DFT results

We ran r2SCAN+rVV10 on originally adsorbate-free Si(100) with buckled dimer rows in p(2×2) order, with 13.5 H nm⁻² added by adsorption (surface unit cell of 1.18 nm²) (remark: a rebuilt layer, which a real surface needn't reach; from a provisional projection) and found that its mean ICOHP of the intact Si–Si back bonds before modification, for surface Si bonded to 1 H of the added atoms is -5.31 eV and its mean ICOHP of the intact Si–Si back bonds after modification, for surface Si bonded to 1 added H is -5.54 eV.

When NH₂/NH-bearing a-Si₃N₄ + 1.7 HCl(ads)/nm² in a rearranged geometry (surface unit cell of 1.16 nm²) is calculated with r2SCAN+rVV10 (remark: a rebuilt layer, which a real surface needn't reach; from a provisional projection; one patch of a glass that a learned potential made), the average N-Si back-bond ICOHP before surface modification (bonds that stay intact, surface N that receives 1 added H) is -8.10 eV and the avg. ICOHP (N–Si back bonds, intact), after modification, surface N bound to 1 added H is -8.38 eV.